Computed values

Within MACE-MPA-0 (machine-learned potential), hexagonal RuIr in P-6m2 is found to have a cell volume per atom of 14.1 Å3/atom.
monoclinic MgZn$_{3}$O$_{4}$ in Cm was studied in MACE-MPA-0 (machine-learned potential), where its ΔE$_{f}$ equals -1.87 eV per atom.